Calculated properties

Pd5Co2Pt (Pm) by PBEsol -> calculated density 12.77 g/cc, average nearest-neighbor distance ⟨d_NN⟩ 2.596 Å, a-axis lattice constant 5.424 Å, b-axis lattice constant 2.698 Å, length of lattice vector c 7.506 Å, angle between the a and c axes of the conventional cell 90.31 deg